{"formula": "Ge(SiH3)2(OH)-H + H2O2 reaction (aqueous Ge-H oxidation, cluster model of SiGe)", "case": "3 further explicit waters, etchant at 1 mol/L, one-step oxidation", "xc": "PBE0-D3(BJ)/SMD//B3LYP-D4", "remark": "this method missed its lab check; the change with temperature is unreliable; B3LYP-D4 and ωB97M-V disagree, so the saddle may be misplaced; ωB97M-V's barriers for Ge and SiGe are far above those from measured etch rates", "log10 of the reaction rate per bond in 1/s from the Eyring equation at 80 °C with 1 M etchant": -6.3}
{"formula": "perovskite SrTiO3 supercell of 4 formula units with 1 Ti replaced by Ga and 1 H added interstitially", "case": "lowest arrangement found, stress-free, space group Pm", "xc": "r2SCAN+rVV10", "remark": "not checked against measurements", "Ti effective coordination number": 5.7, "maximum displacement d_max of Ti from its ideal site [Å]": 0.21, "mean distance between gallium and its coordinating neighbours [Å]": 1.990, "shortest nearest-neighbour bond length at Ga sites [Å]": 1.935, "Ga effective coordination number": 5.9, "maximum displacement d_max of Ga from its ideal site [Å]": 0.10}
{"formula": "amorphous In-Ga-Zn oxide (In:Ga:Zn = 1:4:1)", "case": "Ga atom (bonded to 4 O; 3.93 Å from the defect) at an O vacancy (charge 0; the missing O was bonded to 3 Ga; nearest metals Ga at 1.4 Å, Ga at 1.6 Å, Ga at 2.1 Å, Ga at 2.8 Å and Ga at 3.4 Å)", "xc": "HSE06 on r2SCAN geometries", "remark": "such values missed their lab check; a learned potential made the glass", "NQCC C_Q for Ga-71 [MHz]": 17.4}
{"formula": "α-Al2O3", "sg": "R-3c", "case": "N on O's site next to a vacancy of O, charge +2, spin 1/2, about C1 symmetry, nucleus: Al with 4 O at 1.75 to 1.96 Å and 1 N at 1.86 Å, 1.86 Å from the atom with the most spin", "xc": "HSE06", "remark": "the isotropic part lacks core polarization", "principal ²⁷Al hyperfine coupling of smallest magnitude [MHz]": -29.7, "principal ²⁷Al hyperfine coupling of second-largest magnitude [MHz]": -32.5, "²⁷Al principal hyperfine constant Aii (largest in magnitude) [MHz]": -33.2}